Calculated properties

orthorhombic UCoH [Cmcm], no spin by r²SCAN → formation energy 0.00 eV per atom
orthorhombic Cs<sub>2</sub>Au<sub>2</sub>ICl<sub>5</sub> [Cmmm] by r2SCAN+rVV10 → formation energy -1.23 eV per atom
tetragonal Pd<sub>8</sub>In<sub>2</sub>Se [P4/mmm] by r²SCAN → formation energy -0.45 eV per atom
FeOF [Cm] by r2SCAN+U → formation energy -2.11 eV per atom
monoclinic AgCr<sub>3</sub>V<sub>2</sub>S<sub>8</sub> [Cm] by r²SCAN → formation energy -0.98 eV per atom
hexagonal Co<sub>4</sub>NiPd [P-6] by r²SCAN → formation energy 0.04 eV per atom
trigonal Bi<sub>2</sub>HgTe<sub>4</sub> [P-3m1] by r2SCAN+rVV10 → formation energy -0.21 eV per atom
Rb₂NaSbCl₆ [Fm3̄m, cubic] by r2SCAN+rVV10 → formation energy -1.80 eV per atom
tetragonal Ba<sub>3</sub>Cd<sub>4</sub>Zn<sub>6</sub>Al<sub>2</sub> [I4/mmm] by r²SCAN → formation energy -0.25 eV per atom
hexagonal ThOsI [P6<sub>3</sub>/mmc] by r2SCAN+rVV10 → formation energy -0.78 eV per atom
Na3CuMn2S4 [I-42m] by PBE → formation energy -0.73 eV per atom
cubic Na<sub>3</sub>TaTe<sub>4</sub> [P-43m] by PBE → formation energy -0.62 eV per atom